1. amorphous HfO2 with 6.7 OH per nm², tetrakis(dimethylamido)hafnium adsorbed on a full inhibitor layer of (dimethylamino)trimethylsilane (bound by SiMe3(NMe2) + H* → SiC3H9* + C2H7N; 2.5 per nm²), less one molecule per cell,, 1.19 nm² cell: r2SCAN+rVV10 (remark: one patch of a glass that a learned potential made) shortest hydrogen–hafnium distance, from the molecule to the surface 2.69 Å, h(Hf) of the precursor above the uppermost heavy atom of the unperturbed layer 0.2 Å, net Bader charge on the adsorbed molecule 0.01 e